Computed values

At the PBEsol level, the Bi_Si defect in cubic antiperovskite Ca3SiO (1 in every 7 substituted) shows a ΔE_sub of -0.7 eV. According to HSE06, W substituting for Cr in Cr3Ge (Pm-3n) (1 in 24) has an average DOS within approximately ±0.4 eV of the Fermi level of 0.509 states/eV per atom. At the r2SCAN level, the (11-20) facet of rhombohedral rubidium calcium chloride (RbCaCl3) (R3c) (3.8 Å slab) shows an ionization potential of 7.0 eV. According to HSEsol, the (11-20) facet of rhombohedral titanium molybdenum carbide (Ti3MoC4) (R-3m) (4.6 Å slab) has an E_vac − E_F of 4.3 eV.